Simulation summary

[HSE12s] HfIr [P4/mmm], on the lattice of NbIr: lowest optical phonon frequency at Γ (imaginary shown as negative) = 139.1 1/cm
[HSE12] PdNi2InSb [P3m1] (remark: without LO-TO splitting): top zone-centre optical mode = 275 1/cm
[HSEsol] HfRuIrAl [F-43m]: computed band-gap energy = 0.65 eV
[HSE06] CoSi [Immm]: N(E) within ~0.2 eV of EF = 0.203 states/eV per atom, Fermi-surface average of vF = 5.132 10⁵ m/s
[PET-OMat-S (machine-learned potential)] PtNiSi4 [R-3m]: polycrystalline shear modulus in the Voigt-Reuss-Hill approximation = 19.69 GPa, aggregate Young's modulus Y (VRH) = 56.36 GPa, elastic stiffness c11 = 161.8 GPa, elastic stiffness c12 = 110.7 GPa, elastic stiffness c13 = 131.1 GPa, elastic stiffness c33 = 164.8 GPa
[PBEsol] HfMoN2 [P-6]: cell volume per atom = 11.3 Å³/atom
[PBEsol+D3] AuAlS2 [C2/c], +1.5% biaxial strain in the (001) plane, other dimensions held: ΔE vs. the undeformed cell = 6.240 meV/atom, mean biaxial stress (tension positive) = 3.651 GPa
[PBEsol] AuCu4Sn3 [Pmm2]: enthalpy of formation = 0.01 eV/atom
[PBEsol] Au2AgCuIn2 [P-4m2]: computed band-gap energy = 0.00 eV
[r²SCAN] MgZnSeS [Cc]: ⟨ε∞⟩ = 4.854, isotropically averaged refractive index n(λ → ∞) = 2.203
[revTPSS] Pd3Ge [Pm-3m]: cell volume per atom = 14.5 Å³/atom
[HSE06] Cd2Pb2SnS5 [R3m]: computed Eg (direct) = 1.083 eV
[v2-sregTM] MoIr [P4/mmm]: computed band-gap energy = 0.00 eV [measured: MoIr (Pmma): band gap = 0 eV (a metal, no gap)]
[r²SCAN] Mg6HgS6Se [R3m]: directional harmonic mean hole mass ⟨1/mh*⟩⁻¹ = 0.528 m₀
[PBEsol] PoGa2S4 [I4/m]: θD from the mean sound velocity = 235.6 K
[r²SCAN] Ga4N2PAs [P-42m]: cell volume per atom = 15.9 Å³/atom